First-principles data

When a single Pt atom adsorbed at the B step edge (triangular microfacet) of Hf(0001) is calculated with GGA-PBEsol, the first-neighbour Hf distance at the step foot is 2.55 Å and the Hirshfeld spin moment, absolute value, at the step's foot is 0.00 μB.